compound  space group  theory  result
triclinic PdPaF$_{6}$  P$\bar{1}$  r2SCAN+rVV10  on-site magnetic moment m_Pd 0.79 Bohr magnetons; on-site magnetic moment m_Pa 0.03 Bohr magnetons
monoclinic CuPS$_{3}$  C2/m  r2SCAN+rVV10  on-site magnetic moment m_Cu 0.38 Bohr magnetons
monoclinic AuRu$_{2}$O$_{3}$F$_{6}$  Cm  r2SCAN meta-GGA  on-site magnetic moment m_Au 0.54 Bohr magnetons
monoclinic CeYCl$_{5}$  P2$_{1}$/m  r2SCAN+U  on-site magnetic moment m_Ce 1.25 Bohr magnetons; on-site magnetic moment m_Y 0.16 Bohr magnetons
Ba2CuRhO6  C2/m  r2SCAN meta-GGA  on-site magnetic moment m_Cu 0.85 Bohr magnetons
A-site-ordered perovskite CaCu$_{3}$Ru$_{4}$O$_{12}$  -  r2SCAN meta-GGA  on-site magnetic moment m_Cu -0.40 Bohr magnetons; on-site magnetic moment m_Ru 0.94 Bohr magnetons; on-site magnetic moment m_O 0.10 Bohr magnetons
trigonal NbNiP$_{8}$  P$\bar{3}$1c  r2SCAN meta-GGA  on-site magnetic moment m_Nb 0.39 Bohr magnetons; on-site magnetic moment m_Ni -0.03 Bohr magnetons
rhombohedral TlPbCo$_{2}$Cl$_{8}$  R$\bar{3}$  r2SCAN+U+rVV10  on-site magnetic moment m_Pb 0.06 Bohr magnetons; on-site magnetic moment m_Co 2.60 Bohr magnetons
monoclinic GdBiI$_{6}$  C2  r2SCAN+rVV10  on-site magnetic moment m_Gd 7.01 Bohr magnetons
triclinic MnV$_{3}$Sb$_{2}$(PO$_{4}$)$_{6}$  P1  r2SCAN+U  on-site magnetic moment m_Mn 4.10 Bohr magnetons
rhombohedral Sr$_{6}$InCr(BO$_{3}$)$_{6}$  R$\bar{3}$  r2SCAN+U  on-site magnetic moment m_Cr 2.44 Bohr magnetons
orthorhombic Co$_{5}$Rh  Cmmm  r2SCAN meta-GGA  on-site magnetic moment m_Rh 0.87 Bohr magnetons